Calculated properties

rev-vdW-DF2 gives HfCu in P2₁/m (spin-unpolarized) a ΔE_f of -0.13 eV per atom. r2SCAN+rVV10 gives PtInGe in F-43m a computed band gap E_g of 0.00 eV. r²SCAN predicts that ordered PdIn₀.₅Al₀.₅ in P4/mmm has a middle principal plasma frequency normalised by the highest of 1, an α_sol (flat surface) of 32 %, a T_vis (daylight, 200 nm thick film) of 0.00 %, a plasmonic quality factor −ε_1/ε_2 at 555 nm of 0.00, a reflectivity R(λ = 555 nm) of 43 % and a polarization-dependent reflectance difference (555 nm) of 15 points. r²SCAN predicts that Dy₆TlSi₂ in P-62m has a density ρ of 8.62 g/cm3, an energy above the convex hull of competing phases of 82 meV per atom and a total density of states (TDOS) at E_F of 0.46 per eV per atom. r²SCAN predicts that SrMg₂F₆ in P-31m has a ΔE_f of -3.95 eV per atom. r²SCAN predicts that Sc₄Zn in C2/m has a compression modulus of 62 GPa. the bands' velocities (r2SCAN, with PBEsol's spin-orbit correction) predicts that ThPtAl6 in P4/mmm has a r²SCAN intraband plasma frequency with spin-orbit coupling correction, if any of 3.44 eV. r²SCAN gives MnCo₅Ga₄ in R-3m (remark: the magnetic order is undecided) a net spin moment of 0.00 μ_B/atom. r²SCAN gives beta-tantalum oxide nitride in P2₁/c a lattice thermal conductivity κ_a at 300 K from r2SCAN BTE calculations of 24.05 W/mK, a lattice thermal conductivity along the b axis at 300 K (BTE, r2SCAN) of 25.20 W/mK, a c-axis phonon thermal conductivity κ_ph at T = 300 K (Boltzmann transport equation, r²SCAN meta-GGA) of 23.70 W/mK, a phonon MFP at 50% of cumulative κ_L at 300 K from the Boltzmann transport equation with r2SCAN of 70.3 nm, a Tr(κ_L)/3 of the isotopically pure material at 300 K (BTE, r2SCAN functional) of 24.43 W/mK and a four-phonon (4ph) share of scattering among the phonons responsible for heat transport at 300 K from the Peierls–Boltzmann equation in r2SCAN of 2.4 %. r²SCAN predicts that the L12 TiPd₃ (110) surface has a vacuum work function of 4.36 eV. r2SCAN+rVV10 gives Rb₂Sb₃Te₆ in C2/m a compression modulus of 24 GPa. HSE06 with independent particles gives zinc-blende ZnS (wavelength: 193) a HSE06 absorption coefficient at 193 nm of 58.97 per μm, a HSE06 high-frequency dielectric constant in the independent-particle approximation of 4.96 and an Abbe number ν_d calculated with HSE06 bands of 20.7. As measured, it has an electronic permittivity of 5.2 (sphalerite). r²SCAN predicts that the (001) surface of Zr4Al2S in C2/m has a surface formation energy of 1.69 J/m2. r²SCAN predicts that scheelite-type ScVO4 in I41/a has a total (electronic + ionic) dielectric constant of 21.8. r²SCAN predicts that ZnHfN₂ in P3m1 has a lattice thermal conductivity κ_a at 300 K from r2SCAN BTE calculations of 9.48 W/mK, a lattice thermal conductivity along the b axis at 300 K (BTE, r2SCAN) of 9.48 W/mK, a c-axis phonon thermal conductivity κ_ph at T = 300 K (Boltzmann transport equation, r²SCAN meta-GGA) of 7.05 W/mK, a phonon MFP at 50% of cumulative κ_L at 300 K from the Boltzmann transport equation with r2SCAN of 32.8 nm, a Tr(κ_L)/3 of the isotopically pure material at 300 K (BTE, r2SCAN functional) of 8.78 W/mK and a four-phonon (4ph) share of scattering among the phonons responsible for heat transport at 300 K from the Peierls–Boltzmann equation in r2SCAN of 8.7 %. r2SCAN, for the best-conducting or the mean polarisation predicts that Pd₈Se in I4/mmm (remark: above a zero of ε1 at 0.70 eV that is too damped to count) has a lowest plasmon energy for the most conductive or the average polarisation of 23.59 eV.